{"compound": "O on Se's site in free-standing monolayer SnSe (puckered)", "method": "dielectric-dependent range-separated hybrid r2SCAN", "remark": "one charge is never the lowest in HSE06 (negative U); an unsure charge correction; a charge is only barely stable; such values missed their lab check", "(+2/+1) double donor level above the valence band [eV]": 0.22, "(+2/+1) double donor level below the conduction band [eV]": 1.97, "ε(+2/+1) − E_vac [eV]": -4.86}
{"compound": "amorphous phase of InGaZnO₄ (3 K/ps quench)", "system": "O atom (bonded to 2 In and 2 Zn at 1.97 to 2.30 Å), quenched structure 3, no defects", "method": "DFT-r2SCAN", "remark": "such values missed their lab check; a learned potential made the glass", "C_Q(¹⁷O) [MHz]": 2.33, "EFG asymmetry parameter η": 0.34}